Calculated properties

Task: estimate the rev-vdW-DF2 on r2SCAN+rVV10 geometries result for the reaction Si-C + CH3OH → Si-OCH3 + H-C of one molecule with one Si-C bond in amorphous SiBCN with 8% H (modelled as Si28B24N54C8H10) (at one 1.82 Å bond picked for a low transition state, with the attacked Si bonded to 3 N and 1 C, and the leaving C to 1 B and 2 Si at angles of 106° and 133° to the bond) (remark: barely checked against measurements; the glass is a bond-switching model; other bonds change too; this glass's gap and easiest reactions may be those of defects; probably about 0.2 eV too low, to judge by coupled cluster on molecules; the attacked bond doesn't fully break; counted from a lower form of the glass).
Answer: ΔE‡ (relative to the separated gas molecule and glass) -0.05 eV

Q: What does r2SCAN on r2SCAN+rVV10 geometries give for the reaction Si-O + CH3OH → Si-OCH3 + H-O of one molecule with one Si-O bond in amorphous silicon oxycarbide with 9% C and no H (modelled as Si42C10O64) (at one 1.67 Å bond picked for a low transition state, with the attacked Si bonded to 4 O, and the leaving O to 2 Si at an angle of 158° to the bond) (remark: barely checked against measurements; the glass is a bond-switching model; probably about 0.2 eV too low, to judge by coupled cluster on molecules)?
A: The ΔE‡ (relative to the separated gas molecule and glass) is -0.19 eV.